At the r2SCAN level, LiFeO6Cl in P312 shows a ΔH_f of -0.48 eV atom⁻¹.